We ran transition-state theory on optB88-vdW//r2SCAN+rVV10 on the reaction Ru(EtCp)* + H2 → RuH(EtCp)* + H* (with that H on an atom that held the fragment) on Ru(EtCp)(NC4H4)-exposed amorphous SiO2 (4.1 OH·nm⁻²) carrying O-Ru(EtCp)* from reaction with O-H*, with pyrrole released (surface cell area 1.45 nm², p = 10 Pa) (remark: not checked against measurements; no saddle was found; one patch of a glass that a learned potential made; the precursor's own reaction is doubtful; the product can fall back, so it assumes a further step that takes 1 s; the slab has a lower form) and found that its log10 of the net rate per site in s⁻¹, ignoring competing reactions (150 °C) is -18.2, its log10 of the net rate per site in s⁻¹, ignoring competing reactions (250 °C) is -16.8, its log10 of the net rate per site in s⁻¹, ignoring competing reactions (350 °C) is -15.8 and its log10 of the net rate per site in s⁻¹, ignoring competing reactions (450 °C) is -15.1.
When the reaction O-[C3H9Si]* + LaCp3 → O-La(C5H5)2* + [C3H9Si]C5H5 (LaCp3 = tris(cyclopentadienyl)lanthanum) at a full inhibitor layer of (dimethylamino)trimethylsilane (bound by SiMe3(NMe2) + H* → SiC3H9* + C2H7N; 2.5 per nm²) on non-crystalline HfO2 with 6.7 surface OH groups per square nanometer (surface cell area 1.19 nm², p = 10 Pa) is calculated with transition-state theory on ωB97M-V//r2SCAN+rVV10 (remark: not checked against measurements; one patch of a glass that a learned potential made; with estimated vibrations), the log10 of the net rate per site in s⁻¹, ignoring competing reactions (150 °C) is -25.5, the log10 of the net rate per site in s⁻¹, ignoring competing reactions (250 °C) is -20.3 and the log10 of the net rate per site in s⁻¹, ignoring competing reactions (350 °C) is -17.4.
We ran transition-state theory on optB88-vdW//r2SCAN+rVV10 on the reaction Ru(tmm)(CO)3 → Ru(CO)3* + tmm* (Ru(tmm)(CO)3 = tricarbonyl(trimethylenemethane)ruthenium) at a full inhibitor layer of 2,2,6,6-tetramethyl-3,5-heptanedione (enol) (bound by Hthd → C11H19O2* + ½ H2; 1.3 per nm²) on bare Cu(111) (1.48 nm² cell, gas at 10 Pa) (remark: not checked against measurements; a higher saddle may lie on the way; from a constrained structure, not a true saddle; the inhibitors move aside, over an unknown barrier; the product can fall back, so it assumes a further step that takes 1 s; the top may be a constrained point on the way into the layer; with estimated vibrations) and found that its log10 of the net rate per site in s⁻¹, ignoring competing reactions (150 °C) is -4.2 and its log10 of the net rate per site in s⁻¹, ignoring competing reactions (250 °C) is -5.4.
When the reaction Ru(dmbd)(CO)3 → Ru(dmbd)(CO)2* + CO (Ru(dmbd)(CO)3 = tricarbonyl(2,3-dimethylbutadiene)ruthenium) on amorphous Si3N4 with 4.3 F and 4.3 NH per nm² (1.16 nm² cell, gas at 10 Pa) is calculated with transition-state theory on rev-vdW-DF2//r2SCAN+rVV10 (remark: this method missed its lab check on sticking probabilities; a higher saddle may lie on the way; an unconfirmed saddle; an upper limit; its edge-sharing tetrahedra may be unusually reactive; one patch of a glass that a learned potential made; the slab has a lower form), the log10 of the net rate per site in s⁻¹, ignoring competing reactions (150 °C) is -14.4, the log10 of the net rate per site in s⁻¹, ignoring competing reactions (250 °C) is -11.7, the log10 of the net rate per site in s⁻¹, ignoring competing reactions (350 °C) is -9.9 and the log10 of the net rate per site in s⁻¹, ignoring competing reactions (450 °C) is -8.6.
We ran transition-state theory on r2SCAN+rVV10 on the reaction Ru(tmm)(CO)3 → Ru(tmm)(CO)2* + CO* (Ru(tmm)(CO)3 = tricarbonyl(trimethylenemethane)ruthenium) at a full inhibitor layer of 1-octanethiol (bound by OctSH → C8H17S* + ½ H2; 5.6 per nm²) on bare TiN(100) slab (surface cell area 1.78 nm², p = 10 Pa) (remark: not checked against measurements; from a constrained structure, not a true saddle; the final products' energy is unknown; with estimated vibrations) and found that its log10 of the net rate per site in s⁻¹, ignoring competing reactions (150 °C) is -78.7, its log10 of the net rate per site in s⁻¹, ignoring competing reactions (250 °C) is -64.1 and its log10 of the net rate per site in s⁻¹, ignoring competing reactions (350 °C) is -54.2.
When the reaction Ru(EtCp)2 → C14H17Ru* + H* (by C-H scission, and then H2O leaves to the gas; Ru(EtCp)2 = bis(ethylcyclopentadienyl)ruthenium) at a full inhibitor layer of butanethiol (bound by BuSH + OH* → C4H9S* + H2O; 4.1 per nm²), less one molecule per cell, on native oxide of molybdenum, modeled as amorphous MoO3 with 4.1 OH per nm² (surface cell area 1.46 nm², p = 10 Pa) is calculated with transition-state theory on HSE06-D3(BJ)//r2SCAN+rVV10 (remark: not checked against measurements; its electronic state is in doubt; one patch of a glass that a learned potential made; the product can fall back, so it assumes a further step that takes 1 s; with estimated vibrations), the log10 of the net rate per site in s⁻¹, ignoring competing reactions (150 °C) is -17.5, the log10 of the net rate per site in s⁻¹, ignoring competing reactions (250 °C) is -14.8 and the log10 of the net rate per site in s⁻¹, ignoring competing reactions (350 °C) is -13.2.
When the reaction WOCl4 → WOCl3* + Cl* at a full inhibitor layer of (dimethylamino)trimethylsilane (bound by SiMe3(NMe2) → SiC5H14N* + ½ H2; 2.0 per nm²), less one molecule per cell, on W (110), bare (surface cell area 1.48 nm², p = 10 Pa) is calculated with transition-state theory on r2SCAN+rVV10 (remark: not checked against measurements; an upper limit; with estimated vibrations), the log10 of the net rate per site in s⁻¹, ignoring competing reactions (250 °C) is 4.1, the log10 of the net rate per site in s⁻¹, ignoring competing reactions (400 °C) is 4.0 and the log10 of the net rate per site in s⁻¹, ignoring competing reactions (550 °C) is 4.0.
We ran transition-state theory on ωB97M-V//r2SCAN+rVV10 on the reaction N-H* + RuCp2 → N-Ru(C5H5)* + CpH (RuCp2 = bis(cyclopentadienyl)ruthenium) on NH2/H-terminated Si(100)-(2×1) (one of each per dimer, all NH2 on the same side of the dimer row) (surface cell area 1.18 nm², p = 10 Pa) (remark: r2SCAN+rVV10 missed its lab check on sticking probabilities; a higher saddle may lie on the way; an upper limit; with estimated vibrations) and found that its log10 of the net rate per site in s⁻¹, ignoring competing reactions (150 °C) is -23.2, its log10 of the net rate per site in s⁻¹, ignoring competing reactions (250 °C) is -18.6, its log10 of the net rate per site in s⁻¹, ignoring competing reactions (350 °C) is -15.5 and its log10 of the net rate per site in s⁻¹, ignoring competing reactions (450 °C) is -13.1.
We ran transition-state theory on rev-vdW-DF2//r2SCAN+rVV10 on the reaction Hf(NMe2)4 → Hf(NMe2)3* + NMe2* (Hf(NMe2)4 = tetrakis(dimethylamido)hafnium) at a full inhibitor layer of (dimethylamino)dimethyl(octyl)silane (bound by SiMe2(nOct)(NMe2) → SiC12H28N* + ½ H2; 1.9 per nm²), less one molecule per cell, on Ru (0001), bare (surface cell area 1.57 nm², p = 10 Pa) (remark: not checked against measurements; the product can fall back, so it assumes a further step that takes 1 s; the reference layer relaxed to a lower form; with estimated vibrations) and found that its log10 of the net rate per site in s⁻¹, ignoring competing reactions (150 °C) is -23.2, its log10 of the net rate per site in s⁻¹, ignoring competing reactions (250 °C) is -22.6 and its log10 of the net rate per site in s⁻¹, ignoring competing reactions (350 °C) is -22.2.
We ran transition-state theory on r2SCAN+rVV10 on the reaction C8H11O2Si* + H2 → C8H12O2Si + H* at a full inhibitor layer of trimethoxy(phenyl)silane (bound by SiPh(OMe)3 + H* → SiC8H11O2* + CH4O; 1.8 per nm²) on non-crystalline Al2O3 with 7.2 surface OH groups per square nanometer (surface cell area 1.11 nm², p = 10 Pa) (remark: this method missed its lab check on layers' densities and losses; a higher saddle may lie on the way; one patch of a glass that a learned potential made; the slab has a lower form) and found that its log10 of the net rate per site in s⁻¹, ignoring competing reactions (150 °C) is -21.6, its log10 of the net rate per site in s⁻¹, ignoring competing reactions (250 °C) is -17.1, its log10 of the net rate per site in s⁻¹, ignoring competing reactions (350 °C) is -14.1 and its log10 of the net rate per site in s⁻¹, ignoring competing reactions (450 °C) is -11.9.